Computed values

We ran r²SCAN on Na at the Ga position (NaGa) in wurtzite GaN (charge -2, C3v symmetry, local vibrational mode: the 6th highest of 7, mostly of atoms other than the defect's Na, in a phonon gap) and found that its fraction of the mode's kinetic energy on an N atom 2.19 Å from the defect's Na (largest fraction among 3 such atoms) is 0.26, its mode kinetic energy fraction on N at 2.19 Å from the defect Na atom (2nd highest value among 3 such neighbors) is 0.22, its mode kinetic energy fraction on N at 2.19 Å from the defect Na atom (3rd highest value among 3 such neighbors) is 0.21 and its mode kinetic energy fraction on N at 2.20 Å from the defect's Na is 0.06.